Simulation summary

| formula | space group | case | functional | result |
|---|---|---|---|---|
| zinc-blende GeSi | F-43m | Fe on Ge's site | r2SCAN meta-GGA | Bader charge on Fe for defect charge state q = 0 -0.30 e; Bader charge on Fe for defect charge state q = -1 -0.28 e; Bader charge on Fe for defect charge state q = -2 -0.22 e |
| FeCl2(10-14) surface | - | top Fe atom (originally bonded to 5 Cl) carrying 2 PMe3, in-plane supercell area: 1.50 nm2 | r2SCAN+rVV10 | Bader charge of the Fe atom 1.08 e; total Bader charge of the ligands 0.45 e; Δz of the Fe atom (positive outward) 1.38 Å; shortest surface bond of the Fe atom 2.37 Å; remaining surface coordination of the Fe atom, ligands excluded 2 |
| zinc-blende ZnSe | F-43m | Fe on Zn's site | r2SCAN meta-GGA | Bader charge on Fe for defect charge state q = +1 1.14 e; Bader charge on Fe for defect charge state q = 0 0.98 e; Bader charge on Fe for defect charge state q = -1 0.64 e |
| clean α-Fe2O3(01-12) | - | top Fe atom (originally bonded to 5 O), in-plane supercell area: 1.35 nm2 | r2SCAN+rVV10 | Bader charge of the Fe atom 1.76 e; shortest surface bond of the Fe atom 1.84 Å |